Relaxed structures from a DFT study of these cases:
- a Si vacancy with added 2 H near the interface of SiO2 on Si(001) (model 2)
- a Si vacancy near the interface of SiO2 on Si(001) (model 2)

They can include metastable forms and reference structures, such as a clean host or a free molecule. Learned potentials proposed many of the starting structures, and made any amorphous part.

A periodic cell (H8O84Si166, charge +2), relaxed in r2SCAN:
258
Lattice="12.1738 0 0 0 12.1738 0 0.0833 -0.0539 29.9199" pbc="T T T"
H 12.13 8.134 0.073
Si 9.059 6.883 0.194
Si 7.022 10.697 0.542
Si 4.13 5.207 0.651
O 7.854 7.863 0.693
Si 0.925 0.372 0.841
O 8.61 5.501 0.919
H 3.517 1.188 1.133
Si 10.076 2.957 1.107
O 3.901 6.756 1.076
Si 11.152 7.7 1.085
Si 4.907 1.709 1.214
Si 0.04 4.048 1.208
O 2.028 11.376 1.163
Si 10.899 11.599 1.284
Si 7.312 8.794 1.939
O 2.972 9.046 1.915
Si 6.14 -0.001 2.217
Si 8.733 4.538 2.237
Si 1.128 2.292 2.322
Si 4.741 3.71 2.363
Si 3.545 7.599 2.42
Si 9.907 1.097 2.513
Si 12.05 6.014 2.461
Si 10.97 9.592 2.471
Si 2.499 10.515 2.467
Si 6.733 4.213 3.547
Si 5.588 7.948 3.54
Si 4.347 11.45 3.631
Si 7.912 0.607 3.659
Si 2.963 2.958 3.686
Si 1.784 6.616 3.715
Si 9.014 9.133 3.652
Si 10.273 5.407 3.83
Si 0.609 10.174 3.846
Si 11.636 1.773 3.897
Si 6.122 6.065 4.914
Si 3.669 1.113 4.996
Si 7.289 2.418 5.019
Si 4.923 9.659 5.034
Si 8.472 10.937 5.046
Si 2.389 4.78 5.062
Si 9.619 7.285 5.058
Si 10.958 3.61 5.185
Si 1.208 8.368 5.173
Si 0.026 12.051 5.153
Si 4.273 5.428 6.331
Si 1.88 0.523 6.435
Si 5.467 1.77 6.388
Si 7.833 6.654 6.437
Si 3.079 9.048 6.426
Si 6.685 10.308 6.439
Si 10.317 11.495 6.437
Si 9.085 2.994 6.45
Si 0.605 4.229 6.504
Si 11.479 7.834 6.451
Si 4.864 3.606 7.745
Si 9.714 1.152 7.789
Si 1.238 2.355 7.792
Si 8.475 4.827 7.8
Si 12.133 6.04 7.838
Si 3.655 7.211 7.767
Si 7.245 8.471 7.804
Si 10.915 9.664 7.803
Si 2.458 10.865 7.797
Si 6.059 12.111 7.788
Si 7.892 0.547 9.137
Si 11.561 1.752 9.136
Si 3.044 2.995 9.144
Si 0.605 10.275 9.132
Si 6.643 4.225 9.164
Si 10.292 5.43 9.176
Si 1.807 6.674 9.154
Si 5.419 7.875 9.17
Si 9.082 9.072 9.152
Si 4.259 11.492 9.185
Si 3.653 1.153 10.516
Si 7.26 2.357 10.483
Si 10.934 3.578 10.489
Si 2.424 4.829 10.489
Si 6.039 6.064 10.531
Si 9.708 7.27 10.525
Si 1.206 8.482 10.545
Si 8.494 10.896 10.507
Si 12.168 12.084 10.495
Si 4.793 9.648 10.589
Si 9.078 2.954 11.822
Si 0.576 4.237 11.825
Si 1.833 0.489 11.857
Si 5.46 1.776 11.9
Si 4.206 5.456 11.896
Si 7.86 6.719 11.866
Si 11.527 7.915 11.88
Si 6.658 10.336 11.855
Si 10.345 11.477 11.864
Si 2.977 9.031 12.018
Si 1.227 2.367 13.091
Si 8.433 4.807 13.102
Si 9.69 1.114 13.181
Si 4.886 3.641 13.221
Si 12.101 6.063 13.179
Si 7.306 8.57 13.243
Si 10.968 9.711 13.326
Si 6.023 12.098 13.266
Si 3.54 7.146 13.402
Si 2.403 10.889 13.371
Si 11.57 1.796 14.406
Si 10.209 5.445 14.421
Si 3.064 2.865 14.457
Si 7.866 0.509 14.585
Si 6.698 4.284 14.592
Si 5.484 7.923 14.553
Si 9.12 9.201 14.697
Si 4.267 11.449 14.74
Si 1.593 6.517 14.762
Si 0.577 10.341 14.796
H 2.601 3.956 15.371
Si 11.043 3.662 15.684
Si 7.45 2.438 15.829
Si 9.448 7.165 15.844
Si 3.718 1.204 15.948
H 3.857 5.515 15.859
Si 6.452 6.253 15.902
Si 12.15 0.174 15.984
Si 1.104 8.408 16.119
Si 4.885 9.585 16.12
Si 8.519 11.015 16.169
Si 0.791 4.819 16.48
O 7.956 6.709 16.471
Si 9.417 2.682 17.136
Si 4.399 6.188 17.083
Si 10.136 0.354 17.245
Si 5.605 1.981 17.187
Si 11.417 7.32 17.239
Si 1.778 1.048 17.263
Si 3.24 8.294 17.317
O 12.122 5.868 17.446
Si 6.77 9.999 17.544
O 5.351 3.39 17.948
Si 1.527 3.271 18.149
O 5.976 0.908 18.334
H 2.079 0.094 18.355
O 9.095 3.477 18.55
Si 4.334 4.449 18.625
O 11.034 7.697 18.758
O 2.923 3.695 18.879
O 3.085 8.558 18.926
O 10.205 10.161 18.903
Si 6.059 11.629 19.032
O 0.367 3.357 19.296
Si 10.622 11.667 19.356
O 6.288 7.114 19.517
Si 7.13 8.522 19.481
Si 10.22 8.74 19.661
O 4.61 11.27 19.652
O 8.697 8.237 19.842
O 12.174 11.746 19.844
O 4.925 4.915 20.049
Si 8.954 3.239 20.156
O 7.145 11.694 20.235
O 8.029 1.945 20.405
Si 2.974 8.308 20.529
H 6.55 9.308 20.59
O 9.723 12.109 20.631
O 10.416 2.918 20.749
Si 5.408 6.331 20.662
O 2.457 0.006 20.774
Si 12.018 3.051 20.805
O 1.455 7.888 20.89
Si 8.225 0.452 20.99
O 8.287 4.482 20.954
O 4.087 7.217 21.001
O 11.091 8.966 20.993
Si 3.733 11.214 21.007
Si 0.881 0.14 21.099
O 0.514 1.686 21.327
O 3.254 9.701 21.279
Si 0.086 8.12 21.737
O 0.195 4.195 21.87
O 6.333 5.946 21.935
O 11.587 6.683 21.967
Si 7.387 4.753 22.293
O 4.63 11.647 22.267
H 8.037 0.387 22.44
O 0.614 11.478 22.434
O 6.661 3.364 22.726
Si 12.011 5.414 22.854
O 0.376 8.939 23.1
O 8.286 5.202 23.566
Si 0.112 10.467 23.571
O 5.003 1.561 23.707
O 1.154 5.806 23.684
Si 4.65 -0.003 23.79
O 10.717 10.783 23.805
O 10.859 5.151 23.935
Si 6.142 2.624 24.075
O 3.199 11.945 24.464
Si 9.462 4.746 24.591
O 5.749 11.41 24.681
O 9.544 3.138 24.757
O 8.228 10.6 24.781
O 7.326 1.827 24.857
O 5.596 6.336 24.934
O 6.319 8.865 24.94
O 0.958 10.687 24.94
O 5.497 3.737 25.037
O 3.225 5.201 24.995
Si 9.736 11.082 25.05
Si 1.639 5.385 25.153
O 9.655 0.514 25.295
Si 6.751 10.362 25.36
Si 8.823 1.891 25.475
Si 4.734 5.074 25.473
Si 2.421 11.043 25.544
O 0.954 3.958 25.569
Si 6.046 7.578 25.859
O 3.283 9.718 25.901
O 9.249 5.455 26.042
O 1.265 6.584 26.186
O 10.324 10.159 26.24
O 2.929 2.502 26.448
Si 1.386 2.897 26.721
O 7.383 7.215 26.696
O 0.466 1.538 26.828
O 4.855 7.891 26.909
O 6.701 10.483 27
O 2.226 11.798 26.964
O 8.751 2.212 27.059
H 3.606 2.489 27.132
O 4.738 5.121 27.095
Si 8.291 5.994 27.233
Si 3.727 8.972 27.277
O 12.033 8.472 27.506
Si 1.101 7.394 27.577
Si 11.158 9.849 27.572
Si 0.919 0.224 27.695
O 7.32 4.779 27.721
O 2.438 8.25 27.93
O 12.046 11.179 27.865
O 5.463 2.872 28.071
O 1.185 3.666 28.118
Si 5.786 4.471 28.118
O 5.526 0.251 28.272
O 4.423 10.015 28.326
Si 5.838 10.821 28.35
O 9.289 0.112 28.514
O 9.141 6.551 28.51
Si 8.876 1.68 28.557
O 0.924 6.246 28.734
O 10.037 9.751 28.776
Si 5.88 1.636 29.039
O 1.246 0.741 29.206
O 7.467 1.77 29.345
Si 1.326 4.754 29.275
O 9.891 2.592 29.427
O 5.505 5.079 29.589
Si 9.401 11.045 29.583
O 2.884 4.693 29.773

A periodic cell (H8O84Si166), relaxed in r2SCAN:
258
Lattice="12.1738 0 0 0 12.1738 0 0.0833 -0.0539 29.9199" pbc="T T T"
H 12.106 8.191 0.074
Si 9.05 6.954 0.211
Si 7.011 10.749 0.553
Si 4.087 5.255 0.668
O 7.834 7.936 0.674
Si 0.91 0.416 0.827
O 8.587 5.577 0.928
H 3.498 1.234 1.128
Si 10.037 3.016 1.105
O 3.835 6.803 1.068
Si 11.142 7.764 1.103
Si 4.884 1.76 1.227
Si 12.174 4.105 1.232
O 2.017 11.429 1.156
Si 10.887 11.65 1.275
O 2.952 9.108 1.902
Si 7.295 8.845 1.951
Si 6.122 0.056 2.225
Si 8.709 4.601 2.24
Si 1.106 2.342 2.312
Si 4.712 3.764 2.372
Si 3.512 7.657 2.424
Si 9.893 1.157 2.497
Si 12.028 6.077 2.478
Si 10.967 9.662 2.483
Si 2.483 10.574 2.471
Si 6.71 4.282 3.541
Si 5.559 8.011 3.517
Si 9.004 9.198 3.639
Si 4.324 11.508 3.629
Si 7.9 0.67 3.652
Si 2.93 3.019 3.688
Si 1.768 6.69 3.72
Si 10.243 5.47 3.833
Si 11.617 1.824 3.892
Si 0.604 10.239 3.851
Si 6.098 6.134 4.904
Si 3.646 1.179 4.989
Si 7.276 2.49 5.003
Si 4.909 9.725 5.03
Si 8.459 11.003 5.04
Si 2.362 4.851 5.062
Si 9.608 7.359 5.062
Si 10.938 3.668 5.175
Si 1.195 8.446 5.187
Si 12.184 12.123 5.159
Si 4.26 5.494 6.32
Si 1.863 0.584 6.438
Si 5.453 1.846 6.366
Si 9.074 3.05 6.445
Si 7.82 6.71 6.417
Si 11.472 7.903 6.449
Si 3.076 9.114 6.425
Si 6.669 10.371 6.427
Si 10.29 11.563 6.439
Si 0.586 4.288 6.499
Si 4.846 3.678 7.732
Si 6.059 0.03 7.759
Si 9.681 1.222 7.806
Si 1.216 2.421 7.792
Si 8.459 4.885 7.788
Si 12.112 6.105 7.835
Si 3.65 7.285 7.761
Si 7.237 8.532 7.782
Si 10.906 9.742 7.799
Si 2.461 10.946 7.798
Si 11.546 1.806 9.138
Si 3.035 3.062 9.137
Si 1.806 6.73 9.137
Si 9.066 9.128 9.128
Si 0.596 10.354 9.127
Si 7.848 0.624 9.165
Si 6.641 4.271 9.154
Si 10.284 5.477 9.167
Si 5.426 7.922 9.162
Si 4.268 11.603 9.158
Si 12.168 -0.016 10.518
Si 3.639 1.244 10.531
Si 7.182 2.433 10.543
Si 10.903 3.625 10.491
Si 2.415 4.896 10.484
Si 6.051 6.106 10.522
Si 9.688 7.332 10.499
Si 1.21 8.557 10.517
Si 4.848 9.774 10.513
Si 8.485 10.954 10.487
Si 9.059 2.977 11.825
Si 0.576 4.27 11.807
Si 11.518 7.963 11.841
Si 10.33 11.502 11.846
Si 1.83 0.593 11.887
Si 4.223 5.499 11.885
Si 7.879 6.744 11.872
Si 3.026 9.21 11.891
Si 6.673 10.392 11.864
Si 5.357 1.895 12.012
Si 8.429 4.825 13.116
Si 12.11 6.112 13.121
Si 9.638 1.111 13.171
Si 1.194 2.45 13.159
Si 3.696 7.377 13.181
Si 7.36 8.625 13.242
Si 5.989 -0.014 13.272
Si 10.985 9.748 13.31
Si 4.679 3.76 13.426
Si 2.42 10.979 13.354
Si 11.518 1.753 14.377
Si 10.26 5.413 14.42
Si 1.757 6.879 14.386
Si 7.838 0.512 14.589
Si 6.686 4.306 14.613
Si 5.55 7.977 14.551
Si 9.178 9.172 14.706
Si 2.725 3.162 14.803
Si 0.595 10.397 14.762
Si 4.251 11.54 14.757
H 2.109 5.673 15.176
Si 10.952 3.557 15.694
H 3.936 5.515 15.842
Si 9.547 7.118 15.847
Si 7.395 2.43 15.858
Si 6.508 6.281 15.912
Si 12.142 0.175 15.985
Si 3.62 1.301 15.985
Si 1.216 8.468 16.017
Si 4.895 9.627 16.12
Si 8.508 10.991 16.138
Si 0.865 4.208 16.513
O 8.03 6.71 16.482
O 0.432 5.734 17.039
Si 11.705 7.12 17.039
Si 4.446 6.179 17.083
Si 10.11 0.279 17.212
Si 5.554 1.972 17.205
Si 9.369 2.592 17.165
Si 3.283 8.287 17.299
Si 1.796 0.834 17.373
Si 6.794 9.979 17.537
O 5.373 3.364 18.033
H 2.107 11.838 18.23
O 5.939 0.856 18.318
Si 1.542 2.995 18.385
O 9.151 3.37 18.616
Si 4.325 4.436 18.638
O 11.427 7.449 18.616
O 10.491 9.944 18.713
O 2.941 3.641 18.939
O 3.043 8.521 18.916
Si 6.013 11.585 19.026
Si 10.639 11.482 19.241
Si 7.37 8.415 19.342
O 8.941 7.939 19.375
Si 10.466 8.482 19.401
O 6.377 7.116 19.501
O 0.481 3.132 19.615
O 4.541 11.233 19.615
O 12.151 11.723 19.808
O 4.915 4.958 20.051
Si 8.973 3.123 20.209
O 6.998 11.656 20.311
O 8.094 1.796 20.437
Si 2.997 8.296 20.523
O 9.631 11.774 20.485
Si 5.469 6.357 20.634
H 7.147 9.205 20.571
O 2.408 0.011 20.783
O 10.404 2.838 20.888
O 11.127 8.713 20.853
Si 8.233 0.275 20.966
O 8.27 4.371 20.968
O 4.185 7.286 20.992
O 1.525 7.795 20.97
Si 3.692 11.214 20.985
Si 0.827 -0.017 21.124
Si 11.999 2.85 21.061
O 3.215 9.704 21.27
O 0.347 1.435 21.619
Si 0.085 7.928 21.704
O 6.382 5.943 21.912
O 11.658 6.442 21.854
O 0.186 3.942 22.177
O 4.595 11.674 22.234
Si 7.379 4.713 22.29
O 0.634 11.108 22.311
H 8.165 0.203 22.428
O 6.601 3.355 22.731
Si 12.017 5.313 22.936
O 0.173 8.704 23.129
Si 12.231 10.267 23.544
O 8.276 5.16 23.567
O 4.959 1.556 23.746
O 1.15 5.812 23.724
Si 4.608 -0.013 23.77
O 10.704 10.751 23.79
O 10.839 5.228 24.019
Si 6.114 2.613 24.089
O 3.148 11.902 24.417
Si 9.441 4.747 24.621
O 5.714 11.396 24.648
O 7.326 1.824 24.834
O 9.556 3.137 24.757
O 8.205 10.617 24.773
O 5.608 6.344 24.949
O 0.954 10.527 24.873
O 3.237 5.209 25.005
O 6.311 8.873 24.956
Si 9.723 11.076 25.035
O 5.495 3.735 25.062
Si 1.654 5.405 25.19
O 9.656 0.513 25.27
Si 6.728 10.379 25.36
Si 8.822 1.888 25.465
Si 4.745 5.085 25.488
Si 2.383 10.984 25.497
O 0.975 3.978 25.604
Si 6.039 7.591 25.882
O 3.292 9.702 25.887
O 9.199 5.444 26.068
O 1.289 6.615 26.21
O 10.304 10.152 26.225
O 2.909 2.467 26.575
O 7.374 7.236 26.721
O 0.448 1.558 26.818
Si 1.37 2.916 26.772
O 4.845 7.898 26.928
O 2.151 11.763 26.893
O 8.733 2.221 27.042
O 6.678 10.527 26.992
O 4.732 5.146 27.105
H 3.615 2.661 27.201
Si 8.276 6.016 27.273
Si 3.723 8.992 27.288
O 12.018 8.5 27.505
Si 1.09 7.429 27.599
Si 11.123 9.87 27.577
Si 0.895 0.234 27.674
O 7.302 4.808 27.77
O 11.997 11.211 27.845
O 2.424 8.292 27.945
O 5.428 2.914 28.091
O 1.115 3.7 28.147
Si 5.765 4.508 28.156
O 5.502 0.29 28.268
O 4.415 10.05 28.315
Si 5.83 10.862 28.363
O 9.27 0.15 28.509
O 9.143 6.592 28.522
Si 8.855 1.716 28.556
O 0.903 6.282 28.746
O 10 9.788 28.769
Si 5.849 1.669 29.054
O 1.252 0.745 29.175
O 7.441 1.812 29.328
Si 1.29 4.788 29.307
O 9.858 2.65 29.413
O 5.469 5.138 29.607
Si 9.38 11.09 29.595
O 2.863 4.72 29.753

A periodic cell (H8O84Si166), relaxed in r2SCAN:
258
Lattice="12.1738 0 0 0 12.1738 0 0.0833 -0.0539 29.9199" pbc="T T T"
H 12.136 8.185 0.055
Si 9.071 6.939 0.189
Si 7.03 10.744 0.547
Si 4.13 5.255 0.673
O 7.864 7.926 0.664
Si 0.95 0.401 0.826
O 8.618 5.564 0.917
H 3.547 1.232 1.131
Si 10.072 3 1.092
O 3.916 6.81 1.066
Si 11.172 7.747 1.08
Si 4.933 1.761 1.226
Si 0.036 4.085 1.22
O 2.065 11.42 1.157
Si 10.919 11.636 1.258
Si 7.334 8.835 1.944
O 3.012 9.098 1.896
Si 6.162 0.051 2.224
Si 8.75 4.588 2.229
Si 1.151 2.328 2.303
Si 4.757 3.76 2.375
Si 3.569 7.648 2.424
Si 9.938 1.143 2.488
Si 12.071 6.063 2.456
Si 11.008 9.646 2.462
Si 2.534 10.559 2.468
Si 6.76 4.268 3.542
Si 5.613 7.994 3.522
Si 7.949 0.653 3.647
Si 9.052 9.182 3.627
Si 4.377 11.487 3.634
Si 2.977 2.997 3.684
Si 1.816 6.666 3.7
Si 10.293 5.454 3.818
Si 0.652 10.212 3.831
Si 11.665 1.803 3.881
Si 6.155 6.118 4.91
Si 3.697 1.156 4.988
Si 7.33 2.473 5.001
Si 9.662 7.341 5.05
Si 4.974 9.704 5.039
Si 8.516 10.986 5.032
Si 2.412 4.83 5.053
Si 0.069 12.096 5.137
Si 10.993 3.651 5.158
Si 1.246 8.418 5.168
Si 4.312 5.466 6.315
Si 1.914 0.55 6.431
Si 5.509 1.819 6.361
Si 9.138 3.032 6.434
Si 7.887 6.691 6.418
Si 11.529 7.872 6.437
Si 3.127 9.079 6.411
Si 6.744 10.34 6.435
Si 10.361 11.532 6.42
Si 0.64 4.259 6.489
Si 4.904 3.649 7.728
Si 6.12 -0.001 7.751
Si 9.772 1.197 7.773
Si 1.274 2.391 7.782
Si 8.533 4.866 7.783
Si 12.172 6.074 7.825
Si 3.704 7.256 7.754
Si 7.331 8.506 7.806
Si 10.966 9.71 7.789
Si 2.505 10.901 7.786
Si 7.952 0.579 9.111
Si 11.617 1.778 9.143
Si 3.09 3.028 9.132
Si 6.713 4.241 9.133
Si 1.86 6.691 9.135
Si 5.49 7.898 9.14
Si 0.643 10.303 9.127
Si 4.314 11.554 9.133
Si 10.36 5.445 9.176
Si 9.178 9.078 9.174
Si 3.684 1.188 10.503
Si 7.317 2.382 10.469
Si 10.989 3.602 10.505
Si 2.47 4.861 10.487
Si 6.124 6.087 10.489
Si 1.248 8.503 10.525
Si 4.889 9.732 10.5
Si 8.562 10.936 10.478
Si 0.042 12.111 10.509
Si 9.825 7.272 10.569
Si 9.143 2.955 11.821
Si 4.301 5.475 11.844
Si 6.728 10.367 11.815
Si 1.872 0.53 11.879
Si 5.508 1.787 11.865
Si 0.649 4.247 11.857
Si 7.945 6.722 11.851
Si 3.055 9.15 11.873
Si 10.389 11.476 11.868
Si 11.673 7.851 11.987
Si 8.53 4.827 13.096
Si 9.733 1.115 13.199
Si 1.258 2.394 13.152
Si 4.926 3.642 13.19
Si 3.744 7.335 13.176
Si 7.414 8.62 13.188
Si 6.054 12.111 13.24
Si 11.007 9.695 13.329
Si 2.437 10.905 13.344
Si 0.185 6.006 13.371
Si 11.592 1.785 14.465
Si 3.129 2.881 14.483
Si 6.759 4.267 14.537
Si 10.294 5.44 14.48
Si 5.588 8.003 14.461
Si 7.887 0.498 14.573
Si 9.156 9.164 14.706
Si 4.293 11.439 14.708
Si 2.154 6.666 14.753
Si 0.595 10.331 14.767
H 2.79 3.967 15.437
Si 7.338 2.392 15.829
Si 10.789 3.547 15.765
Si 6.311 6.23 15.765
Si 3.65 1.145 15.944
Si 9.365 7.115 15.879
Si 12.114 0.116 16.018
H 1.309 4.95 15.985
Si 1.143 8.371 16.035
Si 4.877 9.571 16.084
Si 8.485 10.982 16.149
O 7.825 6.662 16.426
Si 3.95 6.17 16.675
Si 0.309 4.474 16.987
Si 5.488 1.973 17.145
Si 9.239 2.541 17.188
Si 11.418 7.306 17.163
Si 10.075 0.257 17.264
Si 1.754 0.877 17.315
Si 3.177 8.336 17.302
Si 6.724 10.034 17.538
O 11.922 5.843 17.714
O 5.183 3.44 17.781
H 2.095 11.978 18.282
O 5.927 0.988 18.363
Si 1.382 2.988 18.411
Si 4.101 4.497 18.361
O 11.3 8.192 18.513
O 9.071 3.355 18.629
O 2.809 3.643 18.847
O 3.066 8.621 18.917
Si 5.987 11.688 19.023
O 9.814 10.201 19.243
Si 7.264 8.471 19.348
O 8.8 7.865 19.399
Si 10.453 11.674 19.439
O 6.21 7.232 19.47
Si 10.195 8.679 19.564
O 4.512 11.374 19.629
O 0.465 2.899 19.747
O 4.746 5.104 19.717
O 12.028 11.664 19.881
Si 8.879 3.217 20.234
O 7.049 11.731 20.252
O 7.867 2.002 20.537
Si 5.297 6.385 20.52
Si 2.929 8.376 20.512
H 7.089 9.271 20.579
O 9.632 0.118 20.696
O 2.308 0.035 20.805
O 10.307 2.917 20.921
O 1.408 7.981 20.896
O 8.221 4.511 20.956
O 4.018 7.271 20.995
O 10.926 8.665 20.994
Si 3.644 11.292 20.987
Si 8.092 0.489 21.051
Si 11.888 2.758 21.164
Si 0.733 12.105 21.184
O 3.244 9.76 21.271
Si 12.18 7.926 21.704
O 0.144 1.319 21.759
O 6.167 5.873 21.799
O 11.738 6.378 21.757
O 0.136 3.861 22.248
O 4.554 11.772 22.225
Si 7.267 4.763 22.255
O 0.644 10.99 22.323
H 7.887 0.348 22.495
O 6.563 3.372 22.732
Si 11.983 5.288 22.91
O 0.107 8.625 23.173
O 8.147 5.249 23.54
Si 12.205 10.198 23.572
O 1.093 5.788 23.732
Si 4.572 0.021 23.779
O 4.914 1.592 23.797
O 10.691 10.734 23.791
O 10.732 5.296 23.915
Si 6.086 2.642 24.101
O 3.113 11.891 24.409
Si 9.35 4.807 24.549
O 5.69 11.412 24.63
O 9.476 3.192 24.676
O 8.186 10.644 24.777
O 7.29 1.844 24.854
O 0.939 10.472 24.892
O 3.201 5.206 25.003
O 5.558 6.38 24.952
O 6.288 8.893 24.956
Si 9.707 11.104 25.022
O 5.488 3.777 25.07
O 9.646 0.55 25.201
Si 1.618 5.402 25.192
Si 8.81 1.925 25.425
Si 6.705 10.402 25.353
Si 4.71 5.11 25.492
Si 2.366 10.966 25.495
O 0.933 3.981 25.622
Si 6.017 7.615 25.886
O 3.296 9.702 25.892
O 9.164 5.479 26.017
O 1.271 6.627 26.199
O 10.292 10.203 26.23
O 2.906 2.462 26.492
O 7.356 7.255 26.716
O 0.443 1.558 26.837
Si 1.376 2.908 26.761
O 2.141 11.758 26.883
O 8.8 2.242 27.009
O 4.841 7.914 26.954
O 6.654 10.543 26.985
H 3.617 2.6 27.128
O 4.701 5.16 27.111
Si 8.258 6.026 27.245
Si 3.712 9.003 27.302
O 12.001 8.501 27.492
Si 1.077 7.432 27.593
Si 11.117 9.878 27.571
Si 0.898 0.229 27.681
O 7.286 4.808 27.721
O 2.406 8.302 27.946
O 12.002 11.207 27.862
O 5.414 2.913 28.068
Si 5.755 4.506 28.133
O 1.2 3.682 28.152
O 5.497 0.296 28.276
O 4.4 10.064 28.33
Si 5.821 10.868 28.366
O 9.28 0.153 28.493
Si 8.885 1.726 28.523
O 9.136 6.576 28.499
O 0.908 6.268 28.728
O 9.995 9.785 28.762
Si 5.864 1.681 29.038
O 1.286 0.732 29.174
O 7.459 1.838 29.271
Si 1.323 4.786 29.303
O 9.887 2.641 29.401
O 5.5 5.118 29.598
Si 9.39 11.096 29.585
O 2.887 4.749 29.777
